Computed values

Formula	Case	Functional	Remark	Reaction threshold energy from thermochemistry at 0 K [eV]
gas-phase dissociative ionization e⁻ + AsH2(tBu) → AsH2⁺ + tBu + 2 e⁻	-	PBE0-D3(BJ)//ωB97X-D3(BJ)	not checked against measurements	11.77
the gas-phase ion-pair formation e⁻ + TeCl(SH) → Te(SH)⁺ + Cl⁻ + e⁻	-	PBE0-D3(BJ)//ωB97X-D3(BJ)	not checked against measurements; a ground state's spin is unsure	7.59
the gas-phase dissociative electron attachment e⁻ + PCl2(SH) → PCl2 + SH⁻	-	PBE0-D3(BJ)//ωB97X-D3(BJ)	not checked against measurements	0.42
the gas-phase ion-pair formation e⁻ + Fe(C4H6) → Fe⁻ + 1,3-C4H6⁺ + e⁻	ligand: butadiene	ωB97M-V//ωB97X-D3(BJ)	not checked against measurements; unsure, as CCSD(T) disagrees	9.39
OH⁻ formation from gaseous SiH3(OH) by electron-induced ion-pair dissociation, leaving SiH3⁺	-	ωB97M-V//ωB97X-D3(BJ)	not checked against measurements	11.52
gas-phase DEA channel Co(CO)(NO)(PF3) + e⁻ → Co(NO)(PF3)⁻ + CO	-	PBE0-D3(BJ)//ωB97X-D3(BJ)	not checked against measurements	-0.01
the gas-phase dissociative electron attachment e⁻ + RuO3F2 → RuO3F⁻ + F	-	r²SCAN-D4//ωB97X-D3(BJ)	not checked against measurements	-0.99
gas-phase ion-pair formation e⁻ + AsCl2(OtBu) → AsCl2⁻ + OtBu⁺ (rearranged) + e⁻	-	PBE0-D3(BJ)//ωB97X-D3(BJ)	not checked against measurements; a ground state's spin is unsure	7.23
gas-phase dissociative ionization e⁻ + Mg(NH2)(OtBu) → Mg(NH2) + OtBu⁺ (rearranged) + 2 e⁻	-	ωB97M-V//ωB97X-D3(BJ)	not checked against measurements	10.07
loss of F⁻ on electron attachment to an isolated C2F5CH=CH2 molecule to leave neutral CH2CHCF2CF2	parent molecule: 3,3,4,4,4-pentafluoro-1-butene	ωB97M-V//ωB97X-D3(BJ)	not checked against measurements	2.07
gas-phase dissociative electron attachment e⁻ + ZrCl(NMe2) → Zr(NMe2)⁻ + Cl	-	PBE0-D3(BJ)//ωB97X-D3(BJ)	not checked against measurements; a ground state's spin is unsure	4.85
gas-phase DEA channel SnF(NH2) + e⁻ → SnF⁻ + NH2	-	CCSD(T)//ωB97X-D3(BJ)	not checked against measurements	2.25
the gas-phase dissociative electron attachment e⁻ + In(allyl)Me2 → InMe2⁻ + allyl	-	ωB97M-V//ωB97X-D3(BJ)	not checked against measurements	0.86
the gas-phase dissociative electron attachment e⁻ + SiCpCl3 → SiCl3⁻ + Cp	-	r²SCAN-D4//ωB97X-D3(BJ)	not checked against measurements	0.20
gas-phase DEA channel Mo(CO)4(OH2) + e⁻ → Mo(CO)3(OH2)⁻ + CO	-	r²SCAN-D4//ωB97X-D3(BJ)	not checked against measurements	0.65
gas-phase electron–MoOCl(NH2) collision process yielding the MoO(NH2)⁺ fragment ion, a neutral Cl atom and 2 free electrons	-	ωB97M-V//ωB97X-D3(BJ)	not checked against measurements; a ground state's spin is unsure	11.99
gas-phase dissociative ionization e⁻ + SiMe(NC4H8) → SiMe + NC4H8⁺ (rearranged) + 2 e⁻	ligand: pyrrolidino	PBE0-D3(BJ)//ωB97X-D3(BJ)	not checked against measurements	9.12
the gas-phase dissociative ionization e⁻ + GeH3(NMe2) → GeH3⁺ + NMe2 + 2 e⁻	-	CCSD(T)//ωB97X-D3(BJ)	not checked against measurements	11.06
dipolar dissociation (DD) channel e⁻ + RuF2(CO)2 → F⁻ + [RuF(CO)2]⁺ + e⁻ (gas phase)	-	B2GP-PLYP-D3(BJ)//ωB97X-D3(BJ)	not checked against measurements; a ground state's spin is unsure	9.19
gas-phase dissociative ionization e⁻ + GeMeEt → GeEt + CH3⁺ + 2 e⁻	-	r²SCAN-D4//ωB97X-D3(BJ)	not checked against measurements	12.69
the gas-phase dissociative ionization e⁻ + YCl3(C2H4) → YCl3⁺ + C2H4 + 2 e⁻	-	B2GP-PLYP-D3(BJ)//ωB97X-D3(BJ)	not checked against measurements	11.47
gas-phase dissociative electron attachment e⁻ + TiCp(OMe)3 → Ti(OMe)3 + Cp⁻	-	B2GP-PLYP-D3(BJ)//ωB97X-D3(BJ)	not checked against measurements	1.36
the gas-phase dissociative ionization e⁻ + Bi(SiH3) → Bi⁺ + SiH3 + 2 e⁻	-	ωB97M-V//ωB97X-D3(BJ)	not checked against measurements; an atom's spin-orbit lowering may be too small	9.29
gas-phase dissociative ionization e⁻ + EtNH2 → C2H5 + NH2⁺ + 2 e⁻	parent molecule: ethylamine	r²SCAN-D4//ωB97X-D3(BJ)	-	14.31